Within HSE06 hybrid DFT, BeCdSi2P4 (C2) (no spin) is found to have a formation energy of -0.34 eV per atom.

Within r2SCAN+rVV10, Ba2Zr3S8 (C2/m) is found to have a volume of 27.4 Å³ per atom.

HfBeBi (Cmcm) was studied in r2SCAN+rVV10, where its computed band gap equals 0.00 eV.

Within r2SCAN meta-GGA, α-Fe2O3 (R-3c) is found to have a computed least direct gap of 1.54 eV. Experimentally, it has a smallest direct gap of 2.58 eV (corundum, photoelectrochemical spectral response).

Ba3Dy2O6 (I4/mmm) was studied in the study of doping limits (r2SCAN, against HSE06's band edges), where its n-type doping limit below the conduction-band bottom equals 0.45 eV and its p-type doping limit above the valence-band top equals 0.73 eV.

Pt3Si2 (Cmcm) was studied in DFT (PBEsol), where its bulk modulus equals 223 GPa.

Ba15MnP48 (P1) was studied in r2SCAN+rVV10, where its density equals 3.77 g/cm³, its energy above competing phases equals 45 meV/atom and its cohesive energy equals 4.01 eV/atom.

Within r2SCAN meta-GGA, the point defect C(i) in FeAl3Si2 (Pbcn) is found to have a binding energy of one added C atom of -1.29 eV, a volume that one added C atom takes up of 6.8 Å³ and a change of the cell's net moment with one C atom added of 0.00 μB.

Within r2SCAN meta-GGA, a (110)-oriented Cd3O2S surface (Cmc21) is found to have a surface energy of 0.65 J/m².

Y6Ni2Pt (P-62m) was studied in r2SCAN meta-GGA, where its magnetic moment equals 0.00 μB per atom.

Within DFT (PBEsol), a (111)-oriented TaBe surface (Cmcm) is found to have a work function of 4.80 eV.

PrNi3Sb2 (C2/m) was studied in r2SCAN meta-GGA, where its volume equals 18.1 Å³ per atom.

Within r2SCAN meta-GGA, Ti3PdZn2 (P4mm) is found to have a shear modulus of 61 GPa and a Young's modulus of 160 GPa.

Within the study of doping limits (r2SCAN+rVV10, against HSE06's band edges), Cu2CdGeTeSe3 (Cm) is found to have a n-type doping limit below the conduction-band bottom of 0.22 eV and a p-type doping limit above the valence-band top of -0.02 eV.

Within HSE06 hybrid DFT, InAsSe3 (R3m) is found to have a computed least direct gap of 1.30 eV.

a (110)-oriented Ag16ScGa15Se24S8 surface (P1) was studied in r2SCAN meta-GGA, where its surface energy equals 0.40 J/m².

Within r2SCAN meta-GGA, a (001)-oriented distorted antiperovskite Ca3AsN surface is found to have a surface energy of 0.88 J/m².

Within r2SCAN meta-GGA, the (10-11) surface of Ba3ZnSb2O9 (P63/mmc) (remark: perhaps lowered by a distortion) is found to have a surface energy of 1.04 J/m².

CaH (P4/nmm) was studied in r2SCAN+rVV10, where its volume equals 20.8 Å³ per atom.

Ta2Fe3Ga (P63/mmc) was studied in r2SCAN meta-GGA, where its formation energy equals -0.21 eV per atom.

Lu2Cu3Ga5 (P-4m2) was studied in r2SCAN meta-GGA, where its volume equals 16.7 Å³ per atom.

Within r2SCAN meta-GGA, AlCrO3 (R-3) is found to have a volume of 9.1 Å³ per atom.

HfW2O8 (C2/c) was studied in r2SCAN meta-GGA, where its volume equals 12.8 Å³ per atom.

The (31-2) surface of Mg4VO5 (C2/m) (sites: 1) was studied in RPA, on RPBE's structures, where its adsorption energy of H2O in the RPA equals -0.55 eV.

Within HSE06 hybrid DFT, CuHg2GaS4 (Pmn21) is found to have a computed least direct gap of 1.07 eV and a computed band gap with spin-orbit coupling of 1.06 eV.

Within r2SCAN+rVV10, a (10-12)-oriented ZrTi2 surface (P6/mmm) is found to have a work function of 3.71 eV.

Within r2SCAN+rVV10, Ag2ZnGeTe3Se (Cm) is found to have a density of 5.93 g/cm³, an energy above competing phases of 64 meV/atom and a cohesive energy of 2.98 eV/atom.

a (001)-oriented V2Sb surface (I4/mmm) was studied in r2SCAN meta-GGA (remark: on (001), O next to V, H to Sb), where its barrier to splitting adsorbed H2O in r2SCAN equals 1.33 eV, its barrier to splitting gaseous H2O in r2SCAN equals 0.52 eV, its energy of H2O's fragments side by side in r2SCAN equals 0.14 eV and its transition-state energy for splitting H2O in r2SCAN equals 0.517 eV.

Within r2SCAN meta-GGA, a (01-11)-oriented Zr2C surface (P-3m1) is found to have a surface energy of 1.87 J/m².

Within r2SCAN meta-GGA, YGa2 (P6/mmm) is found to have an elongation of the equilibrium shape of 1, a flatness of the equilibrium shape of 1.09, a mean surface energy of the equilibrium shape of 1.15 J/m², a formation energy of a 5 nm particle of -0.577 eV per atom, a sphericity of the equilibrium shape of 0.91 and a share of the equilibrium shape on {0001} of 0.0 %.

Pb4Sb2Te2S5 (R-3m) was studied in r2SCAN+rVV10, where its density equals 6.87 g/cm³, its energy above competing phases equals 8 meV/atom and its cohesive energy equals 3.44 eV/atom.

TaW5 (Cmmm) was studied in r2SCAN meta-GGA, where its formation energy equals -0.08 eV per atom.